Calculations on La3Ba5S8 in R-3m, #166 with r²SCAN+rVV10 yield an interband ε2 at 3 eV of 0.15 and an interband ε2 at 5 eV of 4.7.

With r2SCAN meta-GGA, we obtain for Zr2Sb in P-62m, #189 an interband ε2 at 3 eV of 11 and an interband ε2 at 5 eV of 6.6.

Calculations on AlScSi in Pnma, #62 with r2SCAN meta-GGA yield an interband ε2 at 3 eV of 18 and an interband ε2 at 5 eV of 12.

With r2SCAN meta-GGA, we obtain for Al2VTi in P4/mmm, #123 an interband ε2 at 0.5 eV of 23, an interband ε2 at 0.75 eV of 25, an interband ε2 at 1 eV of 35, an interband ε2 at 1.25 eV of 38, an interband ε2 at 1.5 eV of 27 and an interband ε2 at 2 eV of 20.

Calculations on Nb2ZrSb in Cmcm, #63 with r2SCAN meta-GGA yield an interband ε2 at 0.5 eV of 73, an interband ε2 at 0.75 eV of 49, an interband ε2 at 1 eV of 36, an interband ε2 at 1.25 eV of 32, an interband ε2 at 1.5 eV of 27 and an interband ε2 at 2 eV of 21.

Calculations on Al3Hf4 in P6/mmm, #191 with r2SCAN meta-GGA yield an interband ε2 at 0.5 eV of 34, an interband ε2 at 0.75 eV of 50, an interband ε2 at 1 eV of 51, an interband ε2 at 1.25 eV of 39, an interband ε2 at 1.5 eV of 33 and an interband ε2 at 2 eV of 29.

With r2SCAN meta-GGA, we obtain for Zr2V3Mo in R-3m an interband ε2 at 0.5 eV of 87, an interband ε2 at 0.75 eV of 59, an interband ε2 at 1 eV of 45, an interband ε2 at 1.25 eV of 39, an interband ε2 at 1.5 eV of 37 and an interband ε2 at 2 eV of 37.

Calculations on Sr2Zn4AlSi3 in P-4m2 with r2SCAN meta-GGA yield an interband ε2 at 0.5 eV of 26, an interband ε2 at 0.75 eV of 19, an interband ε2 at 1 eV of 15, an interband ε2 at 1.25 eV of 11, an interband ε2 at 1.5 eV of 11 and an interband ε2 at 2 eV of 19.

With r²SCAN+rVV10, we obtain for Pd3IrSe8 in R-3m an interband ε2 at 3 eV of 11 and an interband ε2 at 5 eV of 5.0.

Calculations on CoScGe in P4/nmm, #129 with r2SCAN meta-GGA yield an interband ε2 at 3 eV of 12 and an interband ε2 at 5 eV of 8.8.

Calculations on In3AgCu2Mg3 in P-62m, #189 with r2SCAN meta-GGA yield an interband ε2 at 0.5 eV of 148, an interband ε2 at 0.75 eV of 73, an interband ε2 at 1 eV of 48, an interband ε2 at 1.25 eV of 28, an interband ε2 at 1.5 eV of 23 and an interband ε2 at 2 eV of 27.

With r2SCAN meta-GGA, we obtain for Al2VHf in P4/mmm, #123 an interband ε2 at 3 eV of 14 and an interband ε2 at 5 eV of 12.

Calculations on GaCu2NiLa in Imm2, #44 with r2SCAN meta-GGA yield an interband ε2 at 3 eV of 10 and an interband ε2 at 5 eV of 5.1.

With r2SCAN meta-GGA, we obtain for IrCa2C2 in P-3m1, #164 an interband ε2 at 0.5 eV of 5.0, an interband ε2 at 0.75 eV of 6.6, an interband ε2 at 1 eV of 9.1, an interband ε2 at 1.25 eV of 7.2, an interband ε2 at 1.5 eV of 15 and an interband ε2 at 2 eV of 6.8.

Calculations on Zn2Mg15Sr2 in R-3m, #166 with r2SCAN meta-GGA yield an interband ε2 at 3 eV of 4.6 and an interband ε2 at 5 eV of 1.0.

With r2SCAN meta-GGA, we obtain for La2Pd3AlSi4 in P-4m2 an interband ε2 at 3 eV of 14 and an interband ε2 at 5 eV of 8.2.

Calculations on Y2RuAl3 in P63/mmc with r2SCAN meta-GGA yield an interband ε2 at 0.5 eV of 38, an interband ε2 at 0.75 eV of 37, an interband ε2 at 1 eV of 45, an interband ε2 at 1.25 eV of 31, an interband ε2 at 1.5 eV of 24 and an interband ε2 at 2 eV of 21.

With r2SCAN meta-GGA, we obtain for RhRuY2 in P4/mmm, #123 an interband ε2 at 3 eV of 9.7 and an interband ε2 at 5 eV of 8.9.

Calculations on Au4Pd2La3 in C2/m, #12 with r2SCAN meta-GGA yield an interband ε2 at 0.5 eV of 57, an interband ε2 at 0.75 eV of 35, an interband ε2 at 1 eV of 26, an interband ε2 at 1.25 eV of 21, an interband ε2 at 1.5 eV of 15 and an interband ε2 at 2 eV of 7.5.

Calculations on ZnNbHf2 in P4/mmm, #123 with r2SCAN meta-GGA yield an interband ε2 at 0.5 eV of 60, an interband ε2 at 0.75 eV of 51, an interband ε2 at 1 eV of 44, an interband ε2 at 1.25 eV of 38, an interband ε2 at 1.5 eV of 31 and an interband ε2 at 2 eV of 21.

Calculations on Mn2ThSi2 in I4/mmm, #139 with r2SCAN meta-GGA yield an interband ε2 at 3 eV of 13 and an interband ε2 at 5 eV of 11.

With r2SCAN meta-GGA, we obtain for Y3Pd2Zn3 in P-62m an interband ε2 at 0.5 eV of 104, an interband ε2 at 0.75 eV of 73, an interband ε2 at 1 eV of 42, an interband ε2 at 1.25 eV of 29, an interband ε2 at 1.5 eV of 18 and an interband ε2 at 2 eV of 12.

With r2SCAN meta-GGA, we obtain for GaAgLa in Pmma, #51 an interband ε2 at 3 eV of 8.7 and an interband ε2 at 5 eV of 7.3.

With r2SCAN meta-GGA, we obtain for ZnCoMn in P3m1, #156 an interband ε2 at 3 eV of 11 and an interband ε2 at 5 eV of 7.4.

Calculations on Mg7Ga2 in P-31m with r2SCAN meta-GGA yield an interband ε2 at 0.5 eV of 162, an interband ε2 at 0.75 eV of 114, an interband ε2 at 1 eV of 67, an interband ε2 at 1.25 eV of 42, an interband ε2 at 1.5 eV of 31 and an interband ε2 at 2 eV of 16.

With r2SCAN meta-GGA, we obtain for ZnPd5 in Cmmm, #65 an interband ε2 at 0.5 eV of 87, an interband ε2 at 0.75 eV of 59, an interband ε2 at 1 eV of 52, an interband ε2 at 1.25 eV of 37, an interband ε2 at 1.5 eV of 30 and an interband ε2 at 2 eV of 18.

With r2SCAN meta-GGA, we obtain for Ga2Zn5 in Ibam, #72 an interband ε2 at 3 eV of 10 and an interband ε2 at 5 eV of 1.8.

With r2SCAN meta-GGA, we obtain for Sc6InGa2 in Immm an interband ε2 at 0.5 eV of 35, an interband ε2 at 0.75 eV of 39, an interband ε2 at 1 eV of 41, an interband ε2 at 1.25 eV of 38, an interband ε2 at 1.5 eV of 26 and an interband ε2 at 2 eV of 15.

Calculations on GaCuIrMg in F-43m, #216 with r2SCAN meta-GGA yield an interband ε2 at 3 eV of 8.7 and an interband ε2 at 5 eV of 6.4.

Calculations on BiGa in Fmmm, #69 with r²SCAN+rVV10 yield an interband ε2 at 3 eV of 11 and an interband ε2 at 5 eV of 2.9.

Calculations on Ta3Ru4Ge in Pmmm with r2SCAN meta-GGA yield an interband ε2 at 0.5 eV of 32, an interband ε2 at 0.75 eV of 23, an interband ε2 at 1 eV of 24, an interband ε2 at 1.25 eV of 24, an interband ε2 at 1.5 eV of 21 and an interband ε2 at 2 eV of 25.

With r2SCAN meta-GGA, we obtain for Pt4HfCa2Ge3 in P-4m2, #115 an interband ε2 at 3 eV of 11 and an interband ε2 at 5 eV of 8.2.